According to LAK, the marcasite-type RuSb₂(010) surface (10.0 Å thick film) has a WF of 4.65 eV.

At the DFT (PBEsol) level, the YInN₂(110) surface (space group P4/mmm, No. 123) (4.8 Å thick film) shows a WF of 3.72 eV.

At the rev-vdW-DF2 level, a sheet of PtSeTe (space group P3m1) (3 layers) (remark: doubtful) shows a WF of 5.43 eV.

At the DFT (PBE) level, a (001) film of MgS (about 10 Å thick, with Mn for the outermost Mg) shows a WF of 4.09 eV.

According to rev-vdW-DF2, the PtNi₂Al₃(100) surface (space group Cmmm, No. 65) (8.3 Å thick film) has a WF of 5.04 eV.

At the DFT (PBEsol) level, the (110) surface of inverse Heusler Mn2RuSi (space group F-43m) (4.0 Å film) shows a WF of 4.67 eV.

At the DFT-LDA level, the β1-Cu₃Al(110) surface (8.3 Å thick film) shows a WF of 4.74 eV.

At the DFT (PBEsol) level, the (010) surface of RuNiGe2 (space group Pmn21) (5.6 Å film) shows a WF of 4.72 eV.

At the DFT (PBE) level, the GeSi₃C₃Sn(11-20) surface (space group P3m1, No. 156) (5.1 Å thick film) shows a WF of 4.51 eV.

According to DFT-LDA, the YSn₃(111) surface (space group Pm-3m, No. 221) (8.0 Å thick film) has a WF of 4.15 eV.

At the DFT (PBEsol) level, the PdNi₃(100) surface (space group Pmmn, No. 59) (4.1 Å thick film) shows a WF of 5.16 eV.

According to DFT (PBEsol), the CoNiSi₂(010) surface (space group Pmn2₁, No. 31) (5.2 Å thick film) has a WF of 5.00 eV.

According to r²SCAN+rVV10, the TiTaNbMo₃(010) surface (space group Cmm2, No. 35) (9.1 Å thick film) has a WF of 4.77 eV.

According to r2SCAN meta-GGA, the Ga₃PAsSb(100) surface (space group Imm2, No. 44) (6.0 Å thick film) has a WF of 4.73 eV.

According to DFT-LDA, the ZrTiGe₂Si₂(100) surface (space group C2, No. 5) (8.7 Å thick film) has a WF of 4.28 eV.

At the DFT (PBEsol) level, P_Se in a sheet of Ge₂S₃Se (substitution level 1/6) (remark: doubtful) shows a WF of 5.66 eV.